Computed values

[LAK] cubic perovskite PTO (remark: without LO-TO splitting): maximum zone-center phonon frequency (no LO-TO splitting) = 491 1/cm [experiment: PbTiO3 (tetragonal, P4mm): highest zone-centre phonon 794 cm⁻¹ (single crystal, A1(LO3) mode, Raman)]